Within GGA-PBEsol, intermetallic W2RuPt (P4/mmm) is found to have an elastic stiffness constant C33 of 554.5 GPa, an elastic stiffness constant C44 of 225.5 GPa, a νH of 0.269, a vL (polycrystal) of 5.572 km s⁻¹, a speed of sound (shear waves, polycrystal) of 3.131 km s⁻¹ and a Debye temperature (elastic) of 422.8 K.
Within r2SCAN+rVV10, ordered SnSe0.5Te0.5 (Cm) (-1% [100] uniaxial strain) is found to have a calculated band gap of 0.54 eV.
Within PET-MAD-S 1.6 (machine-learned potential), Cd2Pb2Se3Te (P3m1) is found to have a formation energy of -0.55 eV per atom.
intermetallic La3Mg5ScGa6 (F222) (at the lattice parameters of La3Y5ScGa6) was studied in r2SCAN meta-GGA, where its density of electronic states g(E) within roughly 0.4 eV on either side of the Fermi level equals 0.540 states/eV per atom.
Within MACE-MPA-0 (machine-learned potential), HgCdSSe (P3m1) is found to have a volume of 28.6 A^3/atom.
Within rev-vdW-DF2, MnN2O2 (P-3m1) is found to have a net magnetic moment μ of 0.60 μ_B/atom.
intermetallic IrCu3Al4 (P4/mmm) was studied in rMS-RPBEl (remark: doubtful: it includes the strain energy of another functional's geometry), where its formation energy equals -0.41 eV per atom.
Within MGGAC, the tantalum sulfide TaS2 (R-3m) (6 GPa) is found to have a density of electronic states g(E) within roughly 0.2 eV on either side of the Fermi level of 0.445 states/eV per atom and a ⟨vF⟩ of 5.869 10⁵ m/s.
intermetallic Ni8AuInSn2 (P3m1) (16 GPa) was studied in HSE06 hybrid DFT, where its volume equals 12.3 A^3/atom.
Within HSE06+BSE, the aluminum zirconium hafnium oxide Al4ZrHfO10 (Amm2) is found to have a binding energy of the lowest zero-momentum exciton of 1.256 eV, a spectral position of the lowest-energy bright exciton of 5.486 eV and a n at 589 nm including e–h interaction of 1.928.
Within r2SCAN+SOC, Pd2SrAsP3 (Imm2) ((010) biaxial strain, ε = +1.6%) is found to have a volume of 20.7 A^3/atom.
Within r2SCAN meta-GGA, the magnesium lanthanum lead oxide MgLa2PbO6 (R-3) is found to have a volume of 13.6 A^3/atom.
LaYZn2Ga2 (P-3m1) (on the lattice of SrYZn2Ga2) was studied in r2SCAN meta-GGA, where its average nearest-neighbor distance equals 2.786 Å and its average nearest-neighbor distance at the 14-coordinate La site equals 3.439 Å.
the titanium palladium germanide TiPdGe (P-62m) (+1.6% [0001] uniaxial strain) was studied in r2SCAN meta-GGA, where its density of electronic states g(E) within roughly 0.2 eV on either side of the Fermi level equals 0.524 states/eV per atom, its elastic strain energy equals 1.663 meV atom⁻¹ and its uniaxial stress (+ tensile, − compressive) equals 1.798 GPa.
Tl3ZnAsSe4 (P1) ((001) biaxial strain, ε = -0.5%) was studied in CHGNet 0.3.0 (machine-learned potential) (remark: doubtful: it relaxed to a cell whose proportions differ from the given one's by over 8%), where its elastic strain energy equals -0.002 meV atom⁻¹ and its mean biaxial stress (tension positive) equals -0.041 GPa.
Within r2SCAN+rVV10, intermetallic Co3Ru (P-6m2) (remark: doubtful) is found to have a volume of 11.5 A^3/atom.
Au3Cu2 (P-3m1) (+1.2% uniaxial strain along [11-20]) was studied in r2SCAN meta-GGA, where its a equals 4.229 Å, its length of lattice vector c equals 5.235 Å, its D_calc equals 14.54 g/cm^3, its average nearest-neighbor distance equals 2.589 Å, its minimum distance from Au to its nearest neighbors equals 2.588 Å and its longest Au bond length in the first coordination shell equals 3.098 Å.
Sn2Hg2S3Te (Cm) was studied in r2SCAN0, where its calculated minimum direct band gap equals 0.891 eV.
the scandium palladium telluride Sc7Pd2Te2 (Imm2) was studied in optB88-vdW (remark: doubtful: it includes the strain energy of another functional's geometry), where its formation energy equals -0.80 eV per atom.
Within MS2, GaLuB2O6 (R-3) is found to have a directionally averaged hole effective mass (harmonic mean) of 1.857 m₀.
Within rigid-ion Morse (force field), SnSi2O6 (C222) ((001) biaxial strain, ε = -1.2%) is found to have a volume of 16.7 A^3/atom.
the magnesium hafnium titanium oxide Mg4HfTiO8 (P-1) was studied in GGA-PBEsol, where its calculated band gap equals 2.88 eV.
CuBa2B2O6 (R-3m) was studied in GGA-PBEsol, where its net magnetic moment μ equals 0.09 μ_B/atom.
Zr4O2SbS (P-6m2) was studied in r2SCAN meta-GGA, where its volume equals 16.2 A^3/atom.
Sr2Ca2AsBiO (I4mm) was studied in GGA-PBEsol, where its formation energy equals -1.69 eV per atom.
Within vdW-DF3-opt1, AlB2P2Sb (P3m1) is found to have an effective mass of electrons of 0.38 m₀.
Zr4ZnC2Bi (P-6m2) was studied in GGA-PBEsol, where its formation energy equals -0.65 eV per atom.
Within N12, RuTeCl (P-1) (P-1 atomic arrangement with 54% mixed pairs) (remark: doubtful: it includes the strain energy of another functional's geometry) is found to have a formation energy of -0.23 eV per atom.
Within SevenNet-l3i5+D3(BJ) (machine-learned potential), the sodium scandium tin oxide NaScSn2O6 (P4/mmm) is found to have a lowest ω_opt(Γ) (< 0 if imaginary) of -262.9 cm^-1.
LuLiSSe (C2/m) was studied in TM, where its effective mass of electrons equals 0.61 m₀.
Zr2SnTe3Se3 (P3m1) was studied in HSE06+D3(BJ) (remark: doubtful: it includes the strain energy of another functional's geometry), where its formation energy equals -0.93 eV per atom.
Within GGA-PBEsol, Ca2InSbO6 (R3) is found to have a low-frequency dielectric constant of 13.6.